DFT results

According to r2SCAN, AlZnY2 in P4/mmm has a lattice parameter along the a axis of 3.559 Å, a c of 7.274 Å, a crystallographic density D_x of 4.870 g/cm3, a mean nearest-neighbour distance of 3.093 Å and a minimum distance between any two atoms of 3.080 Å. At the r2SCAN level, epsilon-Al8Fe5 (remark: doubtful: it includes the strain energy of another functional's geometry) shows a formation energy of -0.21 eV/atom. At the LDA level, the (100) surface of NaAlI4 in I-4 (10.7 Å film) shows an E_vac − E_VBM of 6.63 eV. According to HSE06, a neutral vacant Ta site (site 2 of 4) in RuTa15 in Pm-3m (32-atom supercell, Ru-rich conditions) (remark: doubtful: it includes the strain energy of another functional's geometry) has a formation energy of 2.24 eV.